RhRu₂Al₃ (#164), on the lattice of RhNi2Al3 | GGA-PBE | c-axis resistivity scaling figure of merit (ρ0λ) 9.598 10⁻¹⁶ Ω m²
SrCu₂Sb₂ (#164) | GGA-PBEsol | c-axis resistivity scaling figure of merit (ρ0λ) 21.69 10⁻¹⁶ Ω m²